DFT results

InAl₂GaP₂Sb₂ (P1) by MS2 (remark: doubtful: it includes the strain energy of another functional's geometry) → energy of mixing ΔE_mix (reference states: InGa₃P₂Sb₂ and InAl₃P₂Sb₂, both in space group C2) 1.184 meV per atom